First-principles data

1. cubic ScPtPdIn (#216), -1.2% isotropic strain within the (111) plane: DFT (r2SCAN) V/N 17.2 A^3/atom